First-principles data

When a thin (110)-oriented layer of zirconium dioxide (ZrO₂) (roughly 7 angstroms thick) is calculated with DFT-LDA, the calculated energy gap is 3.52 eV. We ran r2SCAN meta-GGA on Mg₄Bi₂N (space group I4/mmm, No. 139) and found that its density of states within about 0.2 eV of the Fermi energy is 0.341 states/eV per atom. We ran r2SCAN meta-GGA on Sc(Mg) in Ca₂MgCu₄ (space group I4/mcm, No. 140) (1 in every 4 substituted) and found that its density of states within about 0.4 eV of the Fermi energy is 0.500 states/eV per atom. When a thin (110)-oriented layer of Mg₂Sc₂MnS₆ (thickness: approx. 10 Å, indexing: ordered cell) is calculated with mBEEF, the electron affinity is 3.91 eV. When Hf(Al)× in Hf₃Rh₂PdAl₃ (space group P31m, No. 157) (27-atom simulation cell) is calculated with r2SCAN meta-GGA, the average nearest-neighbor outward relaxation at the defect site is 0.097 Å and the max. displacement of host atoms is 0.299 Å. We ran DFT-LDA on a 2D sheet of niobium tetrafluoride (NbF₄) (space group I4/mmm, No. 139) (2-layer slab) and found that its work function is 5.41 eV. When a neutral As interstitial in HfAsO4F (space group C2/m) (28-atom cell, from the pure elements) is calculated with DFT (PBEsol), the E_form is 1.93 eV. When Vac(Rh)× (10-fold site) in Rh₅Sn₇ (space group I4mm, No. 107) (in the tin-rich limit, using a cell of 36 atoms) is calculated with HSE06 hybrid DFT (remark: doubtful: it includes the strain energy of another functional's geometry), the E_form is 0.59 eV. When Hᵢ× in MgCu₅ (space group R32, No. 155) (24-atom simulation cell) is calculated with r2SCAN+D4, the density of states within about 0.4 eV of the Fermi energy is 0.269 states/eV per atom. When a neutral C interstitial in Ti2C (space group Fd-3m) (24-atom cell, Ti-rich) is calculated with r2SCAN meta-GGA, the E_form is 0.12 eV. We ran DFT (PBEsol) on a neutral Hf vacancy (site 2 of 2) in Hf2GeSiO8 (space group C2) (24-atom cell, from the pure elements) (remark: doubtful: it relaxed to a cell whose proportions differ from the given one's by over 8%) and found that its E_form is 17.92 eV. When a neutral C interstitial in BaFe2Al9 (space group P6/mmm) (24-atom cell) is calculated with r2SCAN meta-GGA, the density of states within about 0.4 eV of the Fermi energy is 0.345 states/eV per atom.